Computed values

PBE+D3(BJ) run on LiZn (space group No. 221) (remark: doubtful: it includes the strain energy of another functional's geometry) finished: E_form = -0.18 eV per atom
DFT-PBEsol run on Sn3GeO8 (space group No. 71), point defect Ga_Sn (site 1 of 2), 1 out of 6 finished: substitution energy E_sub = 1.51 eV
PET-MAD-S 1.6 (machine-learned potential) run on GaSnTe2(1 1 0) surface (space group No. 123), film thickness 9.1 Å finished: surface energy σ = 0.26 J/m²
DFT-PBEsol run on CdTe (space group No. 156), point defect Al_Cd, 1 out of 18 (remark: doubtful) finished: substitution energy E_sub = 0.79 eV